Computed values

Sc2Zn2Sn (P4/mbm, #127), (100) surface, slab thickness = 13.6 Å
functional: r2SCAN+SOC
remark: doubtful: it includes the strain energy of another functional's geometry
surface energy per unit area: 1.3 J/m²

Ag8Cu, (100)-cut slab, ~9 Å thick ({731} of the parent cubic lattice)
functional: BEEF-vdW
work function Φ: 4.4 eV

cubic K2ReBr6
functional: r²SCAN
remark: not the ground state
G_VRH: 7.95 GPa
VRH-averaged elastic modulus E: 20.40 GPa
single-crystal elastic constant C11: 23.21 GPa
single-crystal elastic constant C12: 11.93 GPa
single-crystal elastic constant C44: 10.01 GPa
largest atomic spin magnetic moment: 2.296 μB

L12 TaCo3 (Pm-3m), Sn substituting for Ta, 1 in 8
functional: optPBE-vdW
density of electronic states g(E) within roughly 0.4 eV on either side of the Fermi level: 1.197 states/eV per atom